Calculated properties

Within DFT-HSE06, In-site Ga in bixbyite In₂O₃ (on the 8a site with 6 O neighbours at a mean 2.18 Å) (remark: this charge state isn't settled) is found to have a distance between Ga and its nearest neighbor O in the +2 charge state of 1.87 Å, a displacement of Ga from the lattice site in charge state +2 of 0.32 Å, a distance between Ga and its nearest neighbor O in the 0 charge state of 2.05 Å and a displacement of Ga from the lattice site in charge state 0 of 0.00 Å.

Ga on Si's site in Si2ON2 (space group Cmc21) was studied in DFT-r2SCAN, where its distance between Ga and its nearest neighbor O in the 0 charge state equals 1.78 Å, its displacement of Ga from the lattice site in charge state 0 equals 0.16 Å, its distance between Ga and its nearest neighbor O in the -1 charge state equals 1.81 Å, its displacement of Ga from the lattice site in charge state -1 equals 0.07 Å, its distance between Ga and its nearest neighbor N in the -3 charge state equals 1.96 Å and its displacement of Ga from the lattice site in charge state -3 equals 0.47 Å.

Within DFT-HSE06, Nb-site Ga in B-Nb₂O₅ is found to have a distance between Ga and its nearest neighbor O in the 0 charge state of 1.85 Å, a displacement of Ga from the lattice site in charge state 0 of 0.22 Å, a distance between Ga and its nearest neighbor O in the -1 charge state of 1.94 Å, a displacement of Ga from the lattice site in charge state -1 of 0.20 Å, a distance between Ga and its nearest neighbor O in the -2 charge state of 1.90 Å and a displacement of Ga from the lattice site in charge state -2 of 0.13 Å.

Within DFT-HSE06, Hf-site Ga in HfZrO₄ (space group P2₁) (an ordered alloy) (remark: this charge state isn't settled) is found to have a distance between Ga and its nearest neighbor O in the +1 charge state of 1.86 Å, a displacement of Ga from the lattice site in charge state +1 of 0.39 Å, a distance between Ga and its nearest neighbor O in the -1 charge state of 1.95 Å, a displacement of Ga from the lattice site in charge state -1 of 0.21 Å, a distance between Ga and its nearest neighbor O in the -3 charge state of 2.14 Å and a displacement of Ga from the lattice site in charge state -3 of 0.16 Å.

Within DD-RSH-CAM, Si-site Ga in hafnon (HfSiO₄) (remark: this charge state isn't settled) is found to have a distance between Ga and its nearest neighbor O in the +1 charge state of 1.71 Å, a displacement of Ga from the lattice site in charge state +1 of 0.53 Å, a distance between Ga and its nearest neighbor O in the 0 charge state of 1.75 Å, a displacement of Ga from the lattice site in charge state 0 of 0.22 Å, a distance between Ga and its nearest neighbor O in the -1 charge state of 1.79 Å and a displacement of Ga from the lattice site in charge state -1 of 0.00 Å.

Within DFT-HSE06, Li-site Ga in LiNbO3-type LiTaO₃ is found to have a distance between Ga and its nearest neighbor O in the +2 charge state of 1.94 Å, a displacement of Ga from the lattice site in charge state +2 of 0.14 Å, a distance between Ga and its nearest neighbor O in the 0 charge state of 2.24 Å and a displacement of Ga from the lattice site in charge state 0 of 0.42 Å.

Within DD-RSH-CAM, Zr-site Ga in ZrSiO₄ (space group I4₁/amd) is found to have a distance between Ga and its nearest neighbor O in the +1 charge state of 1.93 Å, a displacement of Ga from the lattice site in charge state +1 of 0.44 Å, a distance between Ga and its nearest neighbor O in the -1 charge state of 2.06 Å, a displacement of Ga from the lattice site in charge state -1 of 0.05 Å, a distance between Ga and its nearest neighbor O in the -3 charge state of 2.33 Å and a displacement of Ga from the lattice site in charge state -3 of 0.00 Å.

Be-site Ga in wurtzite BeO (space group P6₃mc) was studied in DFT-HSE06, where its distance between Ga and its nearest neighbor O in the +1 charge state equals 1.80 Å, its displacement of Ga from the lattice site in charge state +1 equals 0.03 Å, its distance between Ga and its nearest neighbor O in the -1 charge state equals 2.01 Å, its displacement of Ga from the lattice site in charge state -1 equals 0.11 Å, its distance between Ga and its nearest neighbor O in the -3 charge state equals 2.05 Å and its displacement of Ga from the lattice site in charge state -3 equals 0.32 Å.